Formula & Space group & Case & Method & Remark & ΔE_sub [eV] \\
\hline
SrInAl2As & P3m1 & lead-for-arsenic substitution, 1 out of 6 & DFT-PBEsol & - & 0.93 \\
Co7Al9 & Pm-3m & Zn substituting for Al (next to 7 Al and 7 Co), 1 in 18 & SevenNet-0 (machine-learned potential) & - & 0.93 \\
VRu2Fe & Fm-3m & molybdenum-for-vanadium substitution, 1 out of 8 & DFT-PBEsol & - & 0.92 \\
SiGe & Pmma & indium-for-silicon substitution, 1 out of 16 & DFT-PBE & doubtful & 0.87 \\